ordered In0.5Al0.5Sb(11-20) slab [R3m, #160], film 11.4 angstroms in thickness; HSE06@PBE; ionization energy: 4.96 eV
Cd2PI [P3m1], (11-20) surface, 4.3 Å film; PBEsol+D3; ionization energy: 5.69 eV
ordered In0.5Ga0.5Se, sheet; LDA (remark: doubtful); ionization energy: 6.19 eV
ferroelectric orthorhombic hafnia(100) slab, film 7.9 angstroms in thickness; HSE03; ionization energy: 8.02 eV
theta-aluminum oxide(110) slab [C2/m, #12], film 8.6 angstroms in thickness; PBE; ionization energy: 6.42 eV
KScO2(11-20) slab [R-3m, #166], film 7.9 angstroms in thickness; LDA; ionization energy: 4.07 eV
zirconium dioxide(100) slab [P4_2/nmc, #137], film 7.2 angstroms in thickness; PBE; ionization energy: 5.82 eV
ordered GaP0.6As0.4(11-20) slab [R3m, #160], film 5.9 angstroms in thickness; PBEsol; ionization energy: 5.23 eV
zinc chloride(110) slab [I-42d, #122], film 10.3 angstroms in thickness; PBE; ionization energy: 7.71 eV
CsLuS2(11-20) slab [R-3m, #166], film 8.1 angstroms in thickness; PBE; ionization energy: 4.18 eV
MgCd2C3N6(010) slab [C2/m, #12], film 10.3 angstroms in thickness; r²SCAN; ionization energy: 5.12 eV
indium(I) bromide [Cmcm, #63], sheet, 3-layer slab; SCAN; ionization energy: 4.72 eV
tetradymite-type Sb2SeTe2 [R-3m], sheet, 2 layers; HSE06+D3(BJ); ionization energy: 4.91 eV
tetragonal zirconium oxysulfide(100) slab, film 7.2 angstroms in thickness; rSCAN; ionization energy: 6.19 eV
ordered AlP0.5As0.5(010) slab [Cm, #8], film 6.0 angstroms in thickness; r²SCAN; ionization energy: 5.68 eV
MgCd2S3(100) slab [Pmn2_1, #31], film 4.1 angstroms in thickness; HSE06@PBE; ionization energy: 6.91 eV